{"formula": "CdO (0001) surface", "sg": "P6₃/mmc, #194", "case": "film thickness 11.8 Å", "xc": "LDA", "CBM depth below vacuum [eV]": 5.39}
{"formula": "SrBi₂O₆ (101̄1) surface", "sg": "P6₃/mcm, #193", "case": "film thickness 8.8 Å", "xc": "PBEsol", "CBM depth below vacuum [eV]": 6.24}
{"formula": "Mg2Cd3SSe4", "sg": "R3m", "case": "(11-20) surface, 4.2 Å film", "xc": "PBEsol", "CBM depth below vacuum [eV]": 3.66}
{"formula": "Sn2S3Te", "sg": "Pmc21", "case": "sheet, 1 layer", "xc": "r2SCAN+D3(BJ)", "remark": "doubtful", "CBM depth below vacuum [eV]": 5.64}
{"formula": "CdHg₄Te₅ (100) surface", "sg": "I4̄m2, #119", "case": "film thickness 9.2 Å", "xc": "r2SCAN", "CBM depth below vacuum [eV]": 4.22}
{"formula": "ZrSn₂S₂Se₄", "sg": "Cm, #8", "case": "2D form, 2 monolayers", "xc": "r2SCAN+D3(BJ)", "remark": "doubtful", "CBM depth below vacuum [eV]": 5.73}
{"formula": "LiVSe₂ (112̄0) surface", "sg": "R3m, #160", "case": "film thickness 16.8 Å", "xc": "SCAN+rVV10", "CBM depth below vacuum [eV]": 4.35}
{"formula": "CoAlCl₆", "sg": "C2, #5", "case": "2D form, 3 monolayers", "xc": "HLE17", "CBM depth below vacuum [eV]": 7.40}